Simulation summary

compound, space group, functional, remark, formation energy [eV/atom]
rhombohedral In4 N1 P1 Sb2, "R3m, no. 160", PET-OMAD-S (machine-learned potential), -, 0.14
orthorhombic Ag1 Cu3, "Cmmm, no. 65", r2SCAN+SOC, -, 0.12
Fr2CuAgS3O, Cm, SCAN, doubtful: it includes the strain energy of another functional's geometry, -0.68
NaZnAs, P63/mmc, r2SCAN, -, -0.55
trigonal Ag2 Ca1 Pb2 Sc1, "P3̄m1, no. 164", PET-OMat-S (machine-learned potential), -, -0.31
HgMn4S2Te3, R3m, MACE-MPA-0 (machine-learned potential), not the ground state, -0.26
HfCuNiAl, P63mc, SOGGA, -, -0.50
trigonal Hf1 Mo1 Zr1, "P3m1, no. 156", PET-OMAD-S (machine-learned potential), -, 0.02